DFT results

V2O3(SeO4)2 (C2/c) by DFT (r2SCAN) -> mean on site force constant (V) 591 N/m, mean on site force constant (Se) 878 N/m, mean on site force constant (O) 278 N/m